Simulation summary

crystal & theory & remark & result \\
\hline
P63mc CdSe(10-10) on I-42d AgInSe2(101) & r²SCAN+rVV10 with HSE06 band edges & - & valence-band offset (CdSe minus AgInSe2) -0.34 eV; conduction-band offset (CdSe minus AgInSe2) 0.23 eV \\
Ag/BP(001) metal-semiconductor junction & r²SCAN with HSE06 band edges & this method failed a lab check: a barrier's change between two contacts on one III–V crystal; this method failed a lab check: a barrier's change between two nitrides or other such compounds on Si or Ge & E_c − E_F at the interface 1.27 eV; E_F − E_v at the interface 0.68 eV \\
InBi/Si(110) metal-semiconductor junction & r2SCAN meta-GGA & - & specific interface energy γ_i 0.72 J m⁻² \\
orthorhombic CaTi2O4(001) with a tetragonal TiAlN2(001) [rock salt (100)] overlayer & r²SCAN+rVV10 & - & separation work 2.27 J m⁻²; d_min (film–substrate) 1.80 angstrom; contact potential across the interface -0.13 eV \\
cubic C(110) with a cubic ScNiBi(110) overlayer & r²SCAN+rVV10 & - & d_min (film–substrate) 2.08 angstrom \\
rutile IrO2(100) with a rhombohedral LaCuO3(10-14) overlayer & r²SCAN+rVV10 & - & separation work 3.23 J m⁻²; d_min (film–substrate) 1.89 angstrom; contact potential across the interface -0.28 eV \\
cubic SiC2N4(100) with a trigonal Ag2F(10-10) overlayer & r²SCAN+rVV10 & - & d_min (film–substrate) 1.61 angstrom \\
zircon-type HfSiO4(100) with a monoclinic Y2SiO5(10-1) overlayer & r²SCAN+rVV10 & - & separation work 1.56 J m⁻²; d_min (film–substrate) 2.16 angstrom; interface dipole potential -1.42 eV \\
V2AlC on CdS(0001) & r²SCAN with HSE06 band edges & this method failed its lab check & E_c − E_F at the interface -0.11 eV; E_F − E_v at the interface 2.27 eV \\
Pnma Ir3Si4(100) on P63mc InN(10-10) & r²SCAN+rVV10 & - & d_min (film–substrate) 1.74 angstrom; interface dipole potential 0.34 eV \\
R3c Ag3AsSe3(11-20) on P42/mnm TiO2(110) & r²SCAN+rVV10 with HSE06 band edges & - & valence-band offset (Ag3AsSe3 minus TiO2) 2.77 eV; conduction-band offset (Ag3AsSe3 minus TiO2) 0.74 eV \\
cubic GaP(100) with a tetragonal SmSF(001) overlayer & r²SCAN+rVV10 & - & separation work 1.02 J m⁻²; d_min (film–substrate) 2.57 angstrom; interface dipole potential -0.03 eV \\